Computed values

a freestanding ZrO2 membrane with (101) faces and 6 cation layers, derived from the tetragonal P42/nmc polymorph (indexed on a 3.6 × 3.6 × 5.2 Å cell, bare, doped with 1 Ce for Zr per 45 Å² cell, dopants in the second cation layer) was studied in r2SCAN on r2SCAN+rVV10 geometries (remark: the same calculation in r2SCAN+rVV10 missed its lab check), where its ΔE_seg(Ce) relative to the middle of the film, < 0 if favorable equals -0.038 eV per Ce.